Computed values

Formula & Symmetry & System & Method & Remark & Result \\
\hline
lithium platinum antimonide (Li$_{2}$PtSb) & F-43m & - & optB88-vdW & - & near-Fermi-level density of states (DOS, window half-width ≈ 0.4 eV) 0.299 states/eV per atom \\
magnesium tin arsenide (MgSnAs$_{2}$) & R3m & (11-20) surface, 8.6 Å film & revPBE & - & ionization potential (IP) 4.98 eV \\
Si3C2Ge & I-4m2 & Sb substituting for Si (next to 4 C), 1 in 15 & DFT-LDA & - & near-Fermi-level density of states (DOS, window half-width ≈ 0.4 eV) 0.228 states/eV per atom \\
Al$_{3}$P$_{2}$As (100) surface & Imm2 & 7.8 Å film & revPBE+D3(BJ) & doubtful: it includes the strain energy of another functional's geometry & surface energy γ 1.27 J/m^2 \\